{"formula": "AlLuPd", "sg": "P-62m", "xc": "r2SCAN meta-GGA", "density-of-states ratio g(EF)/⟨g(E)⟩ (average taken on the fuller side)": 1.17, "average density of states on the fuller side [per eV per atom]": 0.49}
{"formula": "GaLi2Pt", "sg": "F-43m", "xc": "r2SCAN meta-GGA", "density-of-states ratio g(EF)/⟨g(E)⟩ (average taken on the fuller side)": 1.15, "average density of states on the fuller side [per eV per atom]": 0.29}
{"formula": "LiPtY2", "sg": "Fm-3m", "xc": "r2SCAN meta-GGA", "density-of-states ratio g(EF)/⟨g(E)⟩ (average taken on the fuller side)": 0.90, "average density of states on the fuller side [per eV per atom]": 0.88}
{"formula": "HfOs2 Laves phase", "xc": "r2SCAN meta-GGA", "density-of-states ratio g(EF)/⟨g(E)⟩ (average taken on the fuller side)": 1.01, "average density of states on the fuller side [per eV per atom]": 0.83}
{"formula": "C15 HfW2", "sg": "Fd-3m", "xc": "r2SCAN meta-GGA", "density-of-states ratio g(EF)/⟨g(E)⟩ (average taken on the fuller side)": 0.32, "average density of states on the fuller side [per eV per atom]": 1.12}
{"formula": "AuPb3", "sg": "I-42m", "xc": "r2SCAN meta-GGA", "density-of-states ratio g(EF)/⟨g(E)⟩ (average taken on the fuller side)": 0.97, "average density of states on the fuller side [per eV per atom]": 0.46}